First-principles data

Compound & Symmetry & Theory & Remark & ΔE_mix vs. P3m1 Pt2SSe3 and P3m1 Pt2STe3 [meV per atom] \\
\hline
Pt2STeSe2 & P3m1 & SevenNet-0 (machine-learned potential) & doubtful: it includes the strain energy of another functional's geometry & -5.329 \\